DFT results

TaNb2Co3Ge2Si in Amm2 by PBEsol => mean distance from Ta to its 15 nearest neighbours 2.874 Å